Calculated properties

Calculations on MgCaSr2F8 (I4/mmm, tetragonal) with PBE (remark: doubtful: it includes the strain energy of another functional's geometry) yield a mixing enthalpy with respect to P4/mmm SrCaF4 and P4/mmm SrMgF4 of 3.503 meV per atom.